Simulation summary

* La$_{2}$Ni$_{4}$Si$_{3}$Ge (space group Amm2): PBEsol average distance d$_{avg}$ from Si to the 5 nearest atoms 2.362 Å
* Ta$_{4}$Mo$_{2}$SiCN$_{4}$ (space group Imm2): PBE average distance d$_{avg}$ from Si to the 5 nearest atoms 2.430 Å